First-principles data

Within rev-vdW-DF2, PbO (Pmn2_1) (remark: without LO-TO splitting) is found to have an ω_max(Γ) of 409 cm^-1. Within PET-OMat-S (machine-learned potential), Li2SrNb2O7 (Cmcm) (+1.5% biaxial strain in the (001) plane) is found to have an E_strained − E_unstrained of 3.618 meV/atom and a mean in-plane stress σ_∥ (positive = tensile) of 3.044 GPa. Sb2Te3 (R-3m) (-0.5% isotropic strain within the (0001) plane) was studied in PBE+D3(BJ), where its E_strained − E_unstrained equals 0.368 meV/atom and its mean in-plane stress σ_∥ (positive = tensile) equals -0.371 GPa. GeTiN2 (R-3m) was studied in SevenNet-l3i5 (machine-learned potential), where its average volume per atom equals 11.4 A^3/atom.